DFT (r2SCAN) predicts that monoclinic LiVTe$_{2}$ (C2/m) has a permittivity at 633 nm (ε1) of 9.2 and a permittivity at 633 nm (ε2) of 5.7.

DFT (r2SCAN) predicts that tetragonal WNiIr$_{2}$ (I4/mmm) has a permittivity at 633 nm (ε1) of 9.2 and a permittivity at 633 nm (ε2) of 28.

DFT (r2SCAN) predicts that cubic TiWMoMn (F$\bar{4}$3m) has a permittivity at 633 nm (ε1) of 7.6 and a permittivity at 633 nm (ε2) of 30.

DFT (r2SCAN) predicts that marcasite-type NiSb$_{2}$ has a permittivity at 633 nm (ε1) of 3.6 and a permittivity at 633 nm (ε2) of 38.

DFT (r2SCAN) predicts that orthorhombic IrAgGa$_{4}$ (Cmmm) has a permittivity at 633 nm (ε1) of -3.3 and a permittivity at 633 nm (ε2) of 19.

r²SCAN+rVV10 gives monoclinic Ca$_{2}$AgSb$_{2}$ (C2/m) a permittivity at 633 nm (ε1) of 5.3 and a permittivity at 633 nm (ε2) of 13.

DFT (r2SCAN) predicts that Sc4IrZn2Al (R-3m) has a permittivity at 633 nm (ε1) of 0.46 and a permittivity at 633 nm (ε2) of 21.

DFT (r2SCAN) predicts that hexagonal SrPd$_{3}$AgIn (P$\bar{6}$m2) has a permittivity at 633 nm (ε1) of -6.3 and a permittivity at 633 nm (ε2) of 20.

DFT (r2SCAN) gives orthorhombic BaRh$_{3}$Ge$_{6}$ (Cmcm) a permittivity at 633 nm (ε1) of 5.4 and a permittivity at 633 nm (ε2) of 16.

DFT (r2SCAN) gives Mg4Pt2Zn (R-3m) a permittivity at 633 nm (ε1) of -16 and a permittivity at 633 nm (ε2) of 16.

DFT (r2SCAN) predicts that orthorhombic PdAu$_{5}$Zn$_{6}$ (Cmmm) has a permittivity at 633 nm (ε1) of -14 and a permittivity at 633 nm (ε2) of 4.2.

DFT (r2SCAN) gives tetragonal Sr$_{2}$CuZn$_{7}$ (P$\bar{4}$m2) a permittivity at 633 nm (ε1) of -15 and a permittivity at 633 nm (ε2) of 13.

DFT (r2SCAN) gives hexagonal ScMgAl (P6$_{3}$/mmc) a permittivity at 633 nm (ε1) of 0.51 and a permittivity at 633 nm (ε2) of 24.

DFT (r2SCAN) gives La3Ti2N6 (I4/mmm) a permittivity at 633 nm (ε1) of 11 and a permittivity at 633 nm (ε2) of 5.3.

DFT (r2SCAN) gives rhombohedral SrIrAl$_{2}$ (R$\bar{3}$m) a permittivity at 633 nm (ε1) of -5.2 and a permittivity at 633 nm (ε2) of 11.

r²SCAN+rVV10 gives SrLa2GeN (P4/mmm) a permittivity at 633 nm (ε1) of 7.6 and a permittivity at 633 nm (ε2) of 12.

DFT (r2SCAN) predicts that orthorhombic ScZrGe$_{4}$ (Amm2) has a permittivity at 633 nm (ε1) of -0.61 and a permittivity at 633 nm (ε2) of 24.

DFT (r2SCAN) gives hexagonal NbPdSn (P6$_{3}$/mmc) a permittivity at 633 nm (ε1) of 2.6 and a permittivity at 633 nm (ε2) of 15.

DFT (r2SCAN) gives tetragonal Ta$_{2}$AuZn (P4mm) a permittivity at 633 nm (ε1) of -5.2 and a permittivity at 633 nm (ε2) of 24.

DFT (r2SCAN) gives tetragonal Ag$_{4}$Zn$_{5}$Ga (P4/mmm) a permittivity at 633 nm (ε1) of -29 and a permittivity at 633 nm (ε2) of 15.

r²SCAN+rVV10 predicts that monoclinic In$_{2}$HfS$_{3}$ (P2$_{1}$/m) has a permittivity at 633 nm (ε1) of 12 and a permittivity at 633 nm (ε2) of 11.

DFT (r2SCAN) predicts that Y4SnGe2 (I-42d) has a permittivity at 633 nm (ε1) of 3.9 and a permittivity at 633 nm (ε2) of 17.

r²SCAN+rVV10 gives tetragonal RbGa$_{2}$Bi$_{2}$ (I4/mmm) a permittivity at 633 nm (ε1) of 7.1 and a permittivity at 633 nm (ε2) of 14.

DFT (r2SCAN) gives orthorhombic NiSbAs (Pmn2$_{1}$) a permittivity at 633 nm (ε1) of 6.2 and a permittivity at 633 nm (ε2) of 35.

DFT (r2SCAN) gives hexagonal ordered Ba$_{0.5}$Sr$_{0.5}$InSn (P6$_{3}$/mmc) a permittivity at 633 nm (ε1) of 11 and a permittivity at 633 nm (ε2) of 21.

DFT (r2SCAN) predicts that orthorhombic Sr$_{2}$AuSi (Amm2) has a permittivity at 633 nm (ε1) of 3.2 and a permittivity at 633 nm (ε2) of 12.

DFT (r2SCAN) predicts that orthorhombic Hf$_{2}$NbGe$_{6}$ (C222) has a permittivity at 633 nm (ε1) of 4.9 and a permittivity at 633 nm (ε2) of 29.

DFT (r2SCAN) gives orthorhombic Ba$_{2}$Au$_{5}$Zn$_{5}$ (Amm2) a permittivity at 633 nm (ε1) of -8.8 and a permittivity at 633 nm (ε2) of 16.

DFT (r2SCAN) predicts that Ti3Pt4 (R-3) has a permittivity at 633 nm (ε1) of 4.0 and a permittivity at 633 nm (ε2) of 23.

DFT (r2SCAN) predicts that tetragonal HfPd$_{7}$As$_{2}$ (I4/mmm) has a permittivity at 633 nm (ε1) of 1.6 and a permittivity at 633 nm (ε2) of 29.

DFT (r2SCAN) predicts that CaLaY2S4 (P2/m) has a permittivity at 633 nm (ε1) of -3.0 and a permittivity at 633 nm (ε2) of 2.0.

DFT (r2SCAN) gives Ba2Au2In (C2/c) a permittivity at 633 nm (ε1) of -8.1 and a permittivity at 633 nm (ε2) of 14.